First-principles data

According to r²SCAN ΔSCF on r²SCAN+rVV10 geometries, a surface Al atom (bonded to 3 O, and to N of the adsorbate; 2.1 Å below the adsorbate-free surface's top heavy atom; one of 2 alike) beside the adsorbed product of the step O-H* + Hf(NEtMe)4 → O-Hf(NEtMe)3* + HNEtMe on chlorinated α-Al$_2$O$_3$(0001) slab with a terminal Cl density of 5.1 nm⁻² and a bridging OH density of 5.1 nm⁻² (areal coverage of 0.73 per square nanometer) (remark: its lab check passed, but had no case like this; the product may have lower forms) has an Al 2p3/2 binding energy shift relative to the substrate peak of -0.73 eV, an Al 2p3/2 XPS shift due to initial-state effects, measured from the substrate's own peak of -0.75 eV and a relaxation contribution to the Al 2p3/2 chemical shift with respect to the substrate peak of 0.02 eV.
According to PBEsol ΔSCF on r²SCAN+rVV10 geometries, a surface Al atom (bonded to 3 N, and to Cl of the adsorbate; 1.8 Å below the adsorbate-free surface's top heavy atom; one of 2 alike) beside intact adsorbed BCl3 on (0001)-oriented AlN with three-quarters of a monolayer of fluorine atoms, referenced to the topmost aluminum layer (areal coverage of 1.00 per square nanometer) (remark: its lab check passed, but had no case like this; the slab has an unscreened polarization field; the slab's own field lowers the top's lines by roughly 0.55 eV against the substrate's; a bond of the surface opens) has an Al 2p3/2 binding energy shift relative to the substrate peak of 0.25 eV.